{"compound": "GaSnCsF6", "space_group": "P1, triclinic", "system": "neutral F vacancy (V_F) (site 6 of 6), 27-atom cell", "method": "DD-r²SCANH", "remark": "doubtful", "calculated widest gap near the Fermi level [eV]": 4.149}
{"compound": "Y2Au3Zn4Al", "space_group": "P-4m2", "system": "Ag substituting for Zn (site 3 of 3), 1 in 16", "method": "r2SCAN meta-GGA", "density of states within about 0.4 eV of the Fermi level [states/eV per atom]": 0.447}
{"compound": "GaNiTa", "space_group": "P-62m, hexagonal", "method": "HSE06 hybrid DFT", "calculated band gap [eV]": 0.00}
{"compound": "PdNiSb", "space_group": "F-43m", "system": "(110) surface, 8.3 Å film", "method": "HSE06 hybrid DFT", "work function [eV]": 4.84}
{"compound": "GaInTe", "space_group": "P3m1, trigonal", "system": "(11-20)-oriented surface, 8.3 Å film", "method": "r2SCAN meta-GGA", "density of states within about 0.2 eV of the Fermi level [states/eV per atom]": 0.209}
{"compound": "Pt6Al6Nb3Ti", "space_group": "Pmm2, orthorhombic", "method": "r2SCAN meta-GGA", "transverse speed of sound in a polycrystal [km/s]": 2.672, "elastic Debye temperature [K]": 356.3}
{"compound": "CuMg2", "space_group": "Fddd, orthorhombic", "system": "(010)-oriented surface, 4.5 Å film", "method": "r2SCAN meta-GGA", "mean distance to the nearest neighbour [Å]": 2.525, "distance between the film's outermost nuclei [Å]": 3.408, "shortest distance between two atoms [Å]": 2.379}
{"compound": "Co3FeSc4", "space_group": "I4/mmm, tetragonal", "system": "Ga-for-Co substitution (Ga_Co) (site 1 of 2), 1 in 12", "method": "r2SCAN meta-GGA", "substitution energy [eV]": -0.61}
{"compound": "IrMoRe2Ta4", "space_group": "Pmmm, orthorhombic", "method": "PET-OMAD-S (machine-learned potential)", "shear modulus (Hill average) [GPa]": 109.1, "Young's modulus (Hill average) [GPa]": 287.4, "highest zone-centre vibration of the computed cell [cm⁻¹]": 247.2, "Poisson's ratio (Hill average)": 0.318, "longitudinal speed of sound in a polycrystal [km/s]": 4.770, "transverse speed of sound in a polycrystal [km/s]": 2.465}
{"compound": "B7P2As3Sb2", "space_group": "R3m, rhombohedral", "system": "Si-for-B substitution (Si_B) (next to 1 As and 3 P), 1 in 28", "method": "HSE06 hybrid DFT", "calculated widest gap near the Fermi level [eV]": 0.466, "calculated gap between filled and empty levels [eV]": 0.000}
{"compound": "Ga8Cu4Y", "space_group": "C2/m, monoclinic", "method": "optPBE-vdW", "density of states within about 0.4 eV of the Fermi level [states/eV per atom]": 0.294}
{"compound": "Na2SVO4F3", "space_group": "P-1, triclinic", "system": "neutral Na vacancy (Vac_Na) (next to 2 F and 5 O), 44-atom cell", "method": "HSE06 hybrid DFT", "net spin moment of the cell [μB]": 7}